{"formula": "Ca2CuIrO6", "sg": "#14", "xc": "DFT (r2SCAN)", "remark": "elastically unstable", "elastic constant C46 [GPa]": -6.8}
{"formula": "Al3La4Si", "sg": "#25", "xc": "DFT (r2SCAN)", "elastic constant C44 [GPa]": 26.8, "elastic constant C55 [GPa]": 14.1, "elastic constant C66 [GPa]": 50.0}
{"formula": "C14 CeOs2", "sg": "#194", "xc": "DFT (r2SCAN)", "elastic constant C11 [GPa]": 278, "elastic constant C12 [GPa]": 230, "elastic constant C13 [GPa]": 177, "elastic constant C33 [GPa]": 253, "elastic constant C44 [GPa]": 21.0}
{"formula": "AlCuLaPt2", "sg": "#119", "xc": "DFT (r2SCAN)", "elastic constant C11 [GPa]": 155, "elastic constant C12 [GPa]": 91.9, "elastic constant C13 [GPa]": 119, "elastic constant C33 [GPa]": 169, "elastic constant C44 [GPa]": 30.8, "elastic constant C66 [GPa]": 15.2}
{"formula": "ordered Mg2.5Zn2.5Pd", "sg": "#71", "xc": "DFT (r2SCAN)", "elastic constant C11 [GPa]": 125, "elastic constant C12 [GPa]": 28.0, "elastic constant C13 [GPa]": 66.1, "elastic constant C22 [GPa]": 131, "elastic constant C23 [GPa]": 58.8, "elastic constant C33 [GPa]": 117}
{"formula": "ThCr2Si2-type Co2S2Tl", "xc": "DFT (r2SCAN)", "elastic constant C11 [GPa]": 110, "elastic constant C12 [GPa]": 27.5, "elastic constant C13 [GPa]": 34.7, "elastic constant C33 [GPa]": 75.7, "elastic constant C44 [GPa]": 19.7, "elastic constant C66 [GPa]": 30.6}
{"formula": "GaNO2Zn2", "sg": "#36", "xc": "DFT (r2SCAN)", "elastic constant C44 [GPa]": 54.7, "elastic constant C55 [GPa]": 49.2, "elastic constant C66 [GPa]": 54.7}
{"formula": "As4Pt3ScSr2", "sg": "#115", "xc": "DFT (r2SCAN)", "elastic constant C11 [GPa]": 149, "elastic constant C12 [GPa]": 67.3, "elastic constant C13 [GPa]": 74.7, "elastic constant C33 [GPa]": 141, "elastic constant C44 [GPa]": 35.0, "elastic constant C66 [GPa]": 30.2}
{"formula": "La2Ag3Zn", "sg": "Pmm2", "xc": "DFT (r2SCAN)", "elastic constant C44 [GPa]": 20.2, "elastic constant C55 [GPa]": 19.9, "elastic constant C66 [GPa]": 20.3}
{"formula": "F5Pd2Rb", "sg": "#74", "xc": "DFT (r2SCAN)", "elastic constant C44 [GPa]": 26.1, "elastic constant C55 [GPa]": 4.6, "elastic constant C66 [GPa]": 11.7}
{"formula": "langbeinite-type Be3Ca2Cs2F12", "xc": "DFT (r2SCAN)", "elastic constant C11 [GPa]": 57.5, "elastic constant C12 [GPa]": 15.5, "elastic constant C44 [GPa]": 17.8}
{"formula": "In2Te3", "sg": "Imm2", "xc": "r2SCAN+rVV10", "elastic constant C44 [GPa]": 18.6, "elastic constant C55 [GPa]": 19.1, "elastic constant C66 [GPa]": 6.6}